Computed values

zinc-blende SiC, uniaxial strain ε = -0.5% along [001]; PBE (remark: doubtful: the result may have an error that comes from the set-up or the analysis); m<sub>e</sub>*: 0.30 m_e [lab value: unstrained SiC (3C, F-43m): electron mass 0.32 m_e (conductivity)]
AlBP<sub>2</sub> (P-4m2); PBEsol; minimum optical phonon frequency ω<sub>min</sub> at the Γ point (imaginary modes negative): 180.2 1/cm
CuCo<sub>2</sub>AlO<sub>4</sub> (C2/m); AM05; N(E) within ~0.2 eV of E<sub>F</sub>: 0.320 states/eV per atom
Co<sub>11</sub>Pd<sub>3</sub> (P3m1); EAM (force field); bulk modulus B: 179 GPa
HfSn<sub>3</sub>S<sub>4</sub>O<sub>4</sub> (Cmmm); PBE; formation enthalpy: -1.12 eV per atom
Pb<sub>4</sub>C<sub>3</sub>Ge (P-4m2), pressure: 4 GPa; LDA (remark: doubtful); N(E) within ~0.2 eV of E<sub>F</sub>: 0.139 states/eV per atom
InAlN2 (P3m1), at 3 GPa; PET-OMat-S (machine-learned potential); cell volume per atom: 13.0 Å^3/atom
PdNiIn3 (P3m1), +0.75% uniaxial strain along [0001]; PBEsol; cell volume per atom: 18.6 Å^3/atom
Ti<sub>2</sub>NbCN<sub>2</sub> (Imm2); optB88-vdW; formation enthalpy: -1.47 eV per atom
Li<sub>3</sub>VO<sub>4</sub> (Pmn2<sub>1</sub>), uniaxial strain ε = -1.6% along [010]; PBE; energy difference ΔE with respect to the unstrained lattice: 0.859 meV per atom; applied uniaxial stress (σ > 0 for tension): -1.420 GPa
WV<sub>2</sub> (Fd-3m), lattice fixed to that of TaV<sub>2</sub>; PET-OMAD-S (machine-learned potential); bulk modulus B: 186 GPa
TlAl2P3 (I-4m2); LDA; harmonic mean of the directional hole effective masses: 0.225 m_e; arithmetic mean of the Voigt and Reuss shear moduli: 40.36 GPa; VRH Young's modulus: 103.4 GPa; elastic stiffness constant C<sub>11</sub>: 143.2 GPa; elastic stiffness constant C<sub>12</sub>: 35.37 GPa
kagome FeGe, non-spin-polarized; r2SCAN (remark: doubtful); N(E) within ~0.4 eV of E<sub>F</sub>: 1.498 states/eV per atom
ZrPtGe (P42/mmc); PBEsol; ρ: 10.04 g/cc; average nearest-neighbour interatomic distance: 2.686 Å
In<sub>4</sub>P<sub>2</sub>AsSb (Cm); r²SCANh (remark: doubtful: the step to a band edge, which was taken from another method's bands, may not hold here); calculated bandgap energy: 0.00 eV
Ag<sub>4</sub>I<sub>3</sub>Cl (Pm-3m); PET-MAD-S 1.6+D3(BJ) (machine-learned potential); minimum optical phonon frequency ω<sub>min</sub> at the Γ point (imaginary modes negative): -39.12 1/cm
CrW<sub>2</sub>CN<sub>2</sub> (Imm2), lattice fixed to that of CrNb<sub>2</sub>CN<sub>2</sub>; PBEsol; N(E) within ~0.2 eV of E<sub>F</sub>: 0.511 states/eV per atom; spin polarisation of the electronic states near the Fermi level: 26.19 %; maximum spin magnetic moment on a single atom: 2.360 μB
TaWO<sub>4</sub> (P-6m2); rev-vdW-DF2; formation enthalpy: -2.24 eV per atom
Zn4AlVO8 (P2/m); PBE; formation enthalpy: -1.79 eV per atom
beta-Si<sub>3</sub>N<sub>4</sub> (P6<sub>3</sub>/m), ε<sub>biax</sub> = +1.5% in the (11-20) plane; MACE-MPA-0 (machine-learned potential); energy difference ΔE with respect to the unstrained lattice: 6.802 meV per atom; mean in-plane normal stress in the tension-positive convention: 6.723 GPa
MnCoB<sub>4</sub> (Pmm2), biaxially strained by +2.4% in the (001) plane, cell otherwise fixed; PBEsol; average nearest-neighbour interatomic distance: 1.896 Å; minimum first-shell distance around Mn: 2.036 Å; d<sub>max</sub> from Mn to its first coordination shell: 2.129 Å
Hf<sub>3</sub>NbO<sub>8</sub> (I-42m), uniaxial strain ε = -1.5% along [001]; MACE-MPA-0 (machine-learned potential); energy difference ΔE with respect to the unstrained lattice: 2.374 meV per atom; applied uniaxial stress (σ > 0 for tension): -4.651 GPa
antiperovskite Mn<sub>3</sub>PdN; PBEsol (remark: not the ground state); net magnetization: 1.74 μB per atom
WSi<sub>4</sub>C<sub>5</sub> (R3m); PBEsol; cell volume per atom: 10.8 Å^3/atom